HISS predicts that Zn substituting for Hf near the a-HfO₂/a-In₃GaZn₂O₈ interface (1.7 Å into the amorphous HfO2 from interface 2, at a site bonded to 6 O) (remark: one site in one model; a metastable level in HSE06; not converged with the cell's size; the same calculation in HSE06 missed its lab check) has a defect level (-1/-2) above EV of a-In₃GaZn₂O₈ of 1.91 eV.